formula  space group  method  mean density of states in a window of roughly ±0.2 eV centred on EF [states/eV per atom]
tetragonal Na2WOCl5  I4mm, No. 107  GGA-PBEsol  0.366
tetragonal HfZrPd2Cu2Al2  P-4m2, No. 115  rev-vdW-DF2  0.417